Computed values

compound & system & method & remark & ⁹¹Zr anisotropic hyperfine coupling constant b (A∥ = a + 2b) [MHz] \\
\hline
monoclinic ZrO$_2$ & Cl-on-O substitution next to a C-on-O substitution (ClO–CO), charge -2, spin 1/2, on the O site with 4 Zr at a mean 2.21 Å and the O site with 3 Zr at a mean 2.09 Å, about C1 symmetry, nucleus: Zr with 7 O at 2.06 to 2.28 Å, 3.11 Å from the atom with the most spin & r2SCAN on HSE06 geometries & hardly checked against measurements for such a metal; the orbital term is left out, and may be large; the isotropic part lacks core polarization; in a test radical the isotropic part was over 25% off the all-electron value & -6.79 \\